DFT results

Within r2SCAN+rVV10, GaBr (Fm-3m) is found to have a theoretical energy band gap of 1.45 eV.
Within DFT-PBE, KNi4H2Se2 (Cmmm, #65) is found to have a theoretical energy band gap of 0.00 eV.
K2CdGeO4 (I-4) was studied in DFT-HSE06, where its theoretical energy band gap equals 4.05 eV.
Within r2SCAN+rVV10, Cs2CuHS2 (P21/m, #11) is found to have a theoretical energy band gap of 1.80 eV.